Compound & Space group & Case & Functional & Quadrupole coupling eQVzz/h of ⁶⁹Ga [MHz] & Net spin on the atom (in its Voronoi cell) [electrons] \\
\hline
wurtzite GaN & P63mc & Cd on Ga's site next to Ge on Ga's site, charge +1, spin 1/2, about C1 symmetry, nucleus: Ga with 4 N at 1.93 to 1.97 Å, 5.16 Å from the atom with the most spin & DD-PBE0 on HSE06 geometries & 4.14 & 0.003 \\